formula & symmetry & case & functional & remark & result & experiment \\
\hline
Ag$_2$CO$_3$ & P-6, No. 174 & point defect Ge$_{C}$ (site 3 of 3), on 1 of 6 sublattice sites & HSE06 & doubtful: it relaxed to a cell whose proportions differ from the given one's by over 8% & computed largest energy gap near the Fermi level 1.799 eV; computed electronic gap between occupied and empty levels 1.799 eV & undoped Ag2CO3 (monoclinic, P21/m): band gap 2.5 eV \\
AlGa$_5$InSb$_7$ & Cm, No. 8 & distant pair & CAM-B3LYP+SOC & - & computed largest energy gap near the Fermi level 2.684 eV; computed electronic gap between occupied and empty levels 2.684 eV & - \\
wolframite InO$_4$Ta & - & point defect P$_{O}$ (next to 1 In and 2 Ta), 6.25% P doping & HSE06 & - & computed largest energy gap near the Fermi level 1.684 eV; computed electronic gap between occupied and empty levels 1.684 eV; net spin magnetisation per cell 1 μ_B; largest atomic spin magnetic moment 0.433 μ_B & - \\
γ-InSe & - & point defect Pd$_{In}$ (site 2 of 2), on 1 of 14 sublattice sites & r2SCAN+rVV10 & - & computed largest energy gap near the Fermi level 0.275 eV; computed electronic gap between occupied and empty levels 0.000 eV & undoped InSe (γ, R3m): band gap 1.25 eV (single crystal, 298 K, PL peak energy, exfoliated multilayer flake about 20 nm thick, photoluminescence) \\
c-BN & - & point defect Mn$_{B}$, on 1 of 27 sublattice sites & HSE06 & doubtful & computed largest energy gap near the Fermi level 1.504 eV & undoped BN (zincblende, F-43m): band gap 6.4 eV (300 K, indirect) \\
AsCl$_5$Fr$_2$ & I4mm, No. 107 & - & r2SCANh & - & computed largest energy gap near the Fermi level 4.154 eV; computed electronic gap between occupied and empty levels 4.154 eV & - \\
KScIn2Br6 & R3 & - & LDA & - & computed largest energy gap near the Fermi level 2.232 eV; computed electronic gap between occupied and empty levels 2.232 eV & - \\
rhombohedral BiAlO3 & R3c & Cr substituting for Bi, 1 in 8 & DD-RSH-CAM & - & computed largest energy gap near the Fermi level 4.628 eV; computed electronic gap between occupied and empty levels 4.628 eV; net spin magnetisation per cell 3 μ_B; largest atomic spin magnetic moment 3.027 μ_B & - \\
Sr2Ag2ZrS5 & C2/m & - & GW (G0W0@r2SCAN) & - & computed largest energy gap near the Fermi level 1.227 eV; computed electronic gap between occupied and empty levels 1.227 eV & - \\
Ba$_3$O$_5$Si & P-43m, No. 215 & - & HSE06 & - & computed largest energy gap near the Fermi level 4.434 eV; computed electronic gap between occupied and empty levels 4.434 eV & - \\
delafossite AlCuO$_2$ & R-3m, No. 166 & point defect Sb$_{Cu}$, on 1 of 13 sublattice sites & HSE06 & - & computed largest energy gap near the Fermi level 1.198 eV; computed electronic gap between occupied and empty levels 1.161 eV; net spin magnetisation per cell 2 μ_B; largest atomic spin magnetic moment 0.219 μ_B & - \\
AgAuCl4 & - & Pb substituting for Ag in a sheet, 1 in 6 & GAM & - & computed largest energy gap near the Fermi level 0.987 eV; computed electronic gap between occupied and empty levels 0.000 eV & - \\